DFT results

With hybrid DFT (HSE06), we obtain for Al on Hf's site next to Ta on Hf's site in HfZrO4 (Pc) (polar orthorhombic phase, Hf and Zr in alternate (001) planes, charge +1, spin 1/2, about C1 symmetry, nucleus: Zr with 7 O at 2.01 to 2.37 Å, 2.37 Å from the atom with the most spin) a ⁹¹Zr quadrupole coupling constant CQ of -50.0 MHz, an asymmetry parameter η of 0.49, a net unpaired spin inside the atomic Voronoi polyhedron of -0.007 electrons, a s contribution to the site's PAW-sphere spin magnetisation of -0.001 electrons and a d contribution to the site's PAW-sphere spin magnetisation of -0.005 electrons.
With r2SCAN on HSE06 geometries, we obtain for a defect pair of a Ge-on-Zr substitution and an Al-on-Zr substitution in m-zirconium oxide (charge 0, spin 1/2, about C1 symmetry, nucleus: Zr with 7 O at 2.03 to 2.29 Å, 2.21 Å from the atom with the most spin) (remark: a lower, rearranged state exists) a ⁹¹Zr quadrupole coupling constant CQ of 32.5 MHz and a net unpaired spin inside the atomic Voronoi polyhedron of -0.009 electrons.